CoAl (cobalt aluminide) (P2₁3) (+1.2% shear strain between [110] and [001]) was studied in PET-OMAD-S (machine-learned potential), where its energy relative to the unstrained cell equals 0.344 meV/atom and its shear stress equals 0.821 GPa. Within PET-OMAD-S+D3(BJ) (machine-learned potential), Cd₃Se₄Zn (P3m1) (+3% shear strain between [11-20] and [1-100]) is found to have an energy relative to the unstrained cell of 1.001 meV/atom and a shear stress of 0.415 GPa. TaNb3As2Bi2 (Pmm2) (+1.5% uniaxial strain along [001]) was studied in DFT-LDA, where its energy relative to the unstrained cell equals 1.705 meV/atom and its uniaxial stress, positive in tension equals 1.833 GPa. Co3Pt2Cu3 (P4mm) (+1.8% shear strain between [001] and [110]) was studied in MACE-MPA-0 (machine-learned potential), where its energy relative to the unstrained cell equals 1.308 meV/atom and its shear stress equals 1.832 GPa.